Computed values

compound & space group & method & electron effective mass m* [m_e] \\
\hline
BrIMg4N2 & R-3m, #166 & r2SCAN & 0.21 \\
HgSe4TeZn4 & Imm2, #44 & TM & 0.07 \\
Ba2ZnF6 & P-3m1 & PBEsol & 0.48 \\
Ag3Se2TaTe2 & Cmm2, #35 & HSE06 & 0.98 \\